First-principles data

- Co8Pt (space group I4/mmm), neutral Co vacancy (next to 11 Co and 1 Pt), 27-atom cell, Pt-rich: PBEsol formation energy 2.00 eV
- La1 Ni1 P2 Rh1 (space group Cmme), aluminum replacing nickel, substitution level 1/6: r2SCAN density of electronic states g(E) within roughly 0.4 eV on either side of the Fermi level 0.578 states/eV per atom
- Pt1 Se2 Te2 Zr1 (space group Cm), 2D slab, 2-layer: r2SCAN (remark: doubtful) valence band maximum below the vacuum level 5.08 eV
- Au1 Bi2 Y1 (space group C2/m), neutral yttrium vacancy, calculated in a cell of 32 atoms: r2SCAN density of electronic states g(E) within roughly 0.4 eV on either side of the Fermi level 0.445 states/eV per atom